Calculated properties

DFT-r2SCAN predicts that La₃CrWO₆S₃ [P6₃/m, #176] (T = 600 K) has an intragranular κ_lat along the a axis (grain size 100 nm) of 1.2 W/m-K, a lattice thermal conductivity κ_L of an individual 100 nm crystallite along the b axis of 1.2 W/m-K and a κ_L ∥ c (within one 100 nm grain) of 2.5 W/m-K.
DFT-r2SCAN gives BaGaF₅ [P2₁2₁2₁, #19] (T = 300 K) an intragranular κ_lat along the a axis (grain size 100 nm) of 1.1 W/m-K, a lattice thermal conductivity κ_L of an individual 100 nm crystallite along the b axis of 1.1 W/m-K and a κ_L ∥ c (within one 100 nm grain) of 1.1 W/m-K.